Simulation summary

Q: What does TASK give for a Ga vacancy near the Al2O3/In0.5Ga0.5As(110) interface (9.1 Å into the In0.5Ga0.5As from interface 2, the lower (110) face of In0.5Ga0.5As against Al2O3, at a site bonded to 4 As) (remark: one site in one model; shallow levels aren't counted; the defect moves or rebonds away from this site)?
A: The equilibrium trap charge state with the Fermi level at E_v of In0.5Ga0.5As is 1 e and the stable charge state at the CBM of In0.5Ga0.5As is -3 e.